Computed values

An N atom (in C7H11NZr; bonded to 2 C and Zr, and to Zr of the surface) of the adsorbed product of the step O-H* + O-Zr(C5H5)(NMe2)2* → (O)2Zr(C5H5)(NMe2)* + HNMe2 (earlier: ZrCp(NMe2)3 binds at O-H and loses NMe2 as HNMe2) on hydroxylated (-111) surface of monoclinic ZrO2 with 4.5 bridging OH groups per nm² (adsorbed at a surface density of 0.75 × 10¹⁴ per cm²) was studied in r²SCAN+rVV10 (remark: the product may have lower forms), where its minimum N–C bond length equals 1.46 angstrom, its max. N-C bond distance equals 1.47 angstrom, its length of the N–Zr bond equals 2.23 angstrom, its bond length between adsorbate N and surface Zr equals 2.40 angstrom and its Δz above the uppermost heavy atom of the adsorbate-free surface equals 1.1 angstrom. A nearest-neighbor Al_La–N_O pair in A-type lanthanum(III) oxide (charge +2, spin 1/2, on the O site with 4 La at a mean 2.39 Å, about C1 symmetry, nucleus: La with 7 O at 2.39 to 2.75 Å, 5.42 Å from the atom with the most spin) was studied in DD-PBE0 on HSE06 geometries, where its Voronoi spin population of the atom equals 0.001 electrons. A surface O atom (bonded to H and Ti, and to Ti of the adsorbate; donating an H bond to O; 0.3 Å above the adsorbate-free surface's top heavy atom) beside the adsorbed product of the step O-Ti(OtBu)3* + H2O → O-Ti(OH)(OtBu)2* + tBuOH (earlier: Ti(OtBu)4 binds at O-H and loses OtBu as tBuOH) on hydroxylated anatase TiO2 (001) facet with 4.7 singly coordinated OH groups per nm² (adsorbed at a surface density of 0.78 × 10¹⁴ per cm²) was studied in PBEsol ΔSCF on r²SCAN+rVV10 geometries (remark: its lab check passed, but had no case like this; the real surface's full reconstruction is left out; the product may have lower forms), where its O 1s binding energy (referenced to the vacuum level of the adsorbate-free surface, calibrated to one measured line) equals 536.85 eV and its O 1s CLS relative to the substrate component equals 1.17 eV. tetragonal (P42/nmc) Hf0.5Zr0.5O2 with Sc on 9.38% of the cation sites and V on 9.38% of the cation sites (stress-free, one quasi-random Hf13Zr13Sc3V3O64 cell) was studied in HSE06 on r²SCAN+rVV10 geometries (remark: not checked against measurements), where its calculated E_g (counting any defect levels) equals 3.67 eV. Within DFT-HSE06, F on O's site next to La on Hf's site in monoclinic HfO2 [P21/c] (in its lowest form at each charge) (remark: the supercell may bias an open shell's anisotropy; not checked against measurements) is found to have a ΔE^f (q = +1, E_F = E_v, hydrostatic, ΔV/V_0 = -1.5%) of 246 meV, a ΔE^f (q = +1, E_F = E_v, hydrostatic, ΔV/V_0 = +1.5%) of -289 meV, a formation enthalpy change of the defect in charge state +1 with -2% equibiaxial strain in the (001) plane, Fermi energy at the valence-band edge of 324 meV, a formation enthalpy change of the defect in charge state +1 with +2% equibiaxial strain in the (001) plane, Fermi energy at the valence-band edge of -403 meV, a ΔE_f (q = +1, E_F = E_VBM) at -1% strain under uniaxial stress along [100] of 13 meV and a ΔE_f (q = +1, E_F = E_VBM) at +1% strain under uniaxial stress along [100] of -27 meV. the product complex (PC) for the ligand exchange InH(CH3)2(g) + AlH3(g) → InH2(CH3)(g) + AlH2(CH3)(g) (spin singlet) was studied in ωB97X-D3(BJ), where its In–C separation for the bond that undergoes scission in the reaction equals 4.08 angstrom, its Mayer bond order (MBO) of the In–C bond cleaved during the reaction equals 0.00, its Al–H separation for the bond that undergoes scission in the reaction equals 3.75 angstrom, its Mayer bond order (MBO) of the Al–H bond cleaved during the reaction equals 0.00, its r_In–H (bond formed during the reaction) equals 1.71 angstrom and its In-H MBO (bond formed on reaction) equals 0.95. SiH2F-SiH3 + HF + H3O⁺ (aqueous Si–Si cleavage, Si cluster model) (3 more waters included explicitly, 1 mol dm⁻³ etchant with its components already associated, proceeds associatively) was studied in LC-ωPBE-D3(BJ)/SMD//B3LYP-D4 (remark: this method missed its lab check), where its overall free-energy barrier ΔG‡ (25 °C, largest climb from the reactants or any earlier minimum) equals 133.2 kJ mol⁻¹ and its log10 of the Eyring rate constant per bond (s⁻¹) at 25 °C and 1 M preassociated etchant equals -10.5. the gas-phase formation of Ir(CH3)4F2 and Al(CH3)2F from Ir(CH3)3F3 and Al(CH3)3 via ligand exchange was studied in r²SCAN-D4//ωB97X-D3(BJ) (remark: not checked against measurements; part of the path wasn't followed, so the barrier may be higher; strong spin-orbit coupling is left out), where its transition-state enthalpy at 298 K (relative to the separated reactants, doublet path) equals -79.3 kJ/mol.